Computed values

1. Mg at the (114)[1-10] Σ9 STGB of bcc Mo, substituting for Mo, 2.37 solute atoms per nm²: r2SCAN shortest Mg-Mo distance 2.78 Å, Bader charge of the Mg solute 1.57 e, expansion normal to the boundary, relative to the clean one 0.07 Å